Computed values

We ran r2SCAN with HSE06 band edges on C on N's site in Mg2SnGeN4 in Pmn21 (site 4b at 0.23 0.82 0.11) (remark: further charges may be stable) and found that its free-to-bound emission linewidth at 300 K (hole capture in charge state -1) is 0.45 eV.
We ran r2SCAN with HSE06 band edges on Sn on P's site in BeSnP2 in I-42d and found that its free-to-bound emission linewidth at 300 K (hole capture in charge state -1) is 0.25 eV.